First-principles data

Compound & Case & Functional & Remark & Transition level above valence band of Si (0/-1) [eV] & Transition level below conduction band of Si (0/-1) [eV] & Transition level above valence band of amorphous SiO2 (0/-1) [eV] & Transition level below conduction band of amorphous SiO2 (0/-1) [eV] \\
\hline
silicon dangling bond with two O back-bonds and one Si back-bond near the SiO$_2$/Si(111) interface & at a depth of 1.4 Å in amorphous SiO$_2$ from interface 1 & HSE06 & one site in one model; one charge is only metastable; this method missed its lab check & 1.63 & -0.51 & 5.15 & 2.32 \\